Calculated properties

r²SCAN predicts that the W vacancy on Si-terminated C11b WSi2(101) (ideal cut, lowest-energy termination) (remark: not checked against measurements; its lowest form is Si vacancy plus Si on W's site; a lower form of the defect may exist; may depend on the cell's size; may not be converged with the cell's size; uses lower magnetic states in which it wasn't relaxed; this ideal face wouldn't be stable in equilibrium) has an effective energy of formation at 300 °C with respect to the bulk stoichiometric crystal of 1.16 eV.
PBEsol predicts that the Mo vacancy on Si-terminated C11b MoSi2(001) (ideal cut, lowest-energy termination) (remark: not checked against measurements; this ideal face wouldn't be stable in equilibrium; may not be converged with the cell's size) has an effective energy of formation at 300 °C with respect to the bulk stoichiometric crystal of 0.32 eV.
PBEsol predicts that the Zr adatom on Si-terminated C49 ZrSi2(110) (top atoms shifted to the lowest form found in the cut's own cell) (remark: not checked against measurements; its lowest form is Si vacancy plus Zr on Si's site plus 2 × Si adatom; this form of the face wouldn't be stable in equilibrium) has an effective energy of formation at 300 °C with respect to the bulk stoichiometric crystal of 0.83 eV.